Calculated properties

* Mg5Au (P-62m): r²SCAN interband ε2 (3 eV) 5.1, interband ε2 (5 eV) 1.5